Within vdW-DF2, Y2CBrCl in No. 8 (atomic ordering with Cm symmetry) (remark: doubtful: it includes the strain energy of another functional's geometry) is found to have an energy relative to the P1 order of -0.054 meV/atom.
GaIn2Zn2Ge in No. 2 (P-1-ordered, unlike-pair fraction 33%) was studied in SOGGA (remark: doubtful: it includes the strain energy of another functional's geometry), where its energy relative to the P1 order equals 1.094 meV/atom.